First-principles data

We ran r2SCAN on a tetragonal Sn2MgY(101) slab [I-42m, no. 121] and found that its electron work function is 3.9 eV.

Experiment gives GdF3 (Pnma) a density of 7.05 g/cm³. We ran r2SCAN on cubic GdF3 [Fm-3m, no. 225] and found that its mass per unit volume is 8.10 g/cm3, its energy relative to competing phases is 245 meV atom⁻¹ and its E_coh is 5.83 eV/atom.

When carbon at an interstitial site (C_{i}) in monoclinic Al2Ge2O7 [C2/c, no. 15] is calculated with r2SCAN, against HSE06's band edges, the EC − ED is 3.28 eV, the acceptor ionisation energy (EA − EV) is 4.42 eV and the deepest defect level measured from the nearest band edge is 2.34 eV.

We ran r2SCAN on the (102) surface of HfO2 [P42/nmc] and found that its surface energy per unit area is 1.3 J/m2.